When C5 Ti1 W1 Zr3 [R3m] is calculated with DFT (PBE), the density of states within about 0.4 eV of the Fermi energy is 0.248 states/eV per atom. When Ti2Cl3Br3 [R3] is calculated with hybrid DFT (HSE06), the largest single-site spin moment (m_max) is 0.823 μ_B.